1. hexagonal Na3P [P63/mmc], (0001) surface, 4.4 Å film: GGA-PBE average nearest-neighbor distance 2.894 angstrom, film thickness (nucleus to nucleus) 2.920 angstrom, closest atom–atom distance 2.869 angstrom
2. Nb₄AsP₃ [C2, #5], neutral missing P atom (site 1 of 2), supercell size: 32 atoms: r²SCAN+D3(BJ) density of states within about 0.4 eV of the Fermi energy 0.349 states/eV per atom
3. Al₆NbTa [C2/m, #12], neutral missing Al atom (next to 8 Al, 3 Nb and 1 Ta), pure-element reservoirs, 24-atom supercell: GGA-PBE defect formation energy 2.65 eV
4. Ti₃NbSi₃Ge [Pm, #6], neutral H interstitial, pure-element reservoirs, 32-atom supercell: GGA-PBEsol defect formation energy 0.03 eV